First-principles data

Task: estimate the r2SCAN+rVV10 result for the reaction Si-O + H2 → Si-H + H-O of one molecule with one Si-O bond in amorphous Si₄₂C₁₀O₆₄ cell representing H-free SiOC with 9 at.% C (in the final state, for one site chosen for a low-lying TS (bond length 1.67 Å, attacked Si neighbors: 4 O, leaving O neighbors: 2 Si, Si–O–Si angle: 158°)) (remark: the glass is a bond-switching model).
Answer: Bader charge of the attacked Si 3.13 e, Bader charge of the leaving O -1.47 e, Bader charge of the molecule's attacking H -0.66 e and Bader charge of the transferred H 0.65 e

Q: What does r2SCAN+rVV10 give for the reaction Si-O + HF → Si-F + H-O of one molecule with one Si-O bond in BPSG oxide with atomic ratios B/Si = 3/14 and P/Si = 2/14 (simulation cell Si₂₈B₆P₄O₇₅) (TS structure for a 1.61 Å scissile bond chosen as representative, where the attacked silicon has 4 O ligands and the leaving oxygen binds 2 Si at 137° to the bond) (remark: the glass is a bond-switching model; the highest of 2 saddles)?
A: The Bader charge of the attacked Si is 3.27 e, the Bader charge of the leaving O is -1.47 e, the Bader charge of the molecule's F is -0.86 e and the Bader charge of the transferred H is 0.66 e.